Compound  System  Functional  Remark  Gallium 2p3/2 core-electron binding energy shift (ΔCEBE) from the same level in the substrate [eV]
pristine GaAs (110) facet  surface Ga atom (bonded to 3 As, and to C of the adsorbate; 0.2 Å below the adsorbate-free surface's top heavy atom) beside intact adsorbed AlEt3, coverage 0.74 per nm²  HSE06 ΔSCF on r²SCAN+rVV10 geometries  its lab check passed, but had no case like this; partly dissociated, with a bond stretched by over 18%  -0.43
pristine GaN (10-10) facet  surface Ga atom (bonded to 4 N, and to Ga of the adsorbate; 1.1 Å below the adsorbate-free surface's top heavy atom) beside reacted GaMe3 (split into CH3Ga (on Ga and N) and 2 × CH3 (on Ga)), coverage 1.01 per nm²  PBEsol ΔSCF on r²SCAN+rVV10 geometries  its lab check passed, but had no case like this; other products may be lower  0.12